rhombohedral CsRbSn₂O₃ (space group R3̄m), neutral missing tin atom (V_Sn), vs. pure elements, 28 atoms/cell by LDA (remark: doubtful: it includes the strain energy of another functional's geometry) => defect formation energy 4.50 eV
2H-CuAlO₂, silver dopant on a copper site (Ag_Cu), site fraction 1/8 by SOGGA11-X => calculated widest gap near the Fermi level 5.700 eV, calculated gap between filled and empty levels 5.700 eV